{"formula": "δ-molybdenum mononitride", "sg": "P6_3mc", "case": "(20-21) slab", "xc": "r2SCAN", "specific surface energy [J m⁻²]": 2.43}
{"formula": "Sc5Sb4Se", "sg": "I4/m", "case": "spin-orbit: if heavy", "xc": "the Boltzmann equation for a metal (on r2SCAN's electron-phonon coupling, with PBEsol's spin-orbit correction)", "phonon contribution to the electrical resistivity at 300 K [μΩ·cm]": 22.50, "phonon-limited resistivity at 300 K along the most conductive direction (r2SCAN, with any spin-orbit correction) [μΩ·cm]": 22.08, "r2SCAN electrical resistivity anisotropy ratio (max/min, including any SOC correction)": 1.06, "r2SCAN electron mean free path at 300 K, including any spin-orbit correction [nm]": 13.6, "r2SCAN Drude scattering time τ of electrons at 300 K, including any SOC correction [fs]": 22.1, "electrical resistivity of a square nanowire 8 nm wide at 300 K (r2SCAN, with any SOC correction) [μΩ·cm]": 43.8}
{"formula": "LaTaO4 (lanthanum tantalate)", "sg": "P2_1/c", "xc": "r2SCAN", "shear modulus G [GPa]": 54, "tensile modulus [GPa]": 143}
{"formula": "ordered BaMg0.5Cd1.5As2", "sg": "P-4m2", "case": "carriers: both", "xc": "HSE06 with spin-orbit coupling where it matters, averaged at 300 K, over all directions", "⟨mh*⟩ (HSE06) [m₀]": 0.23}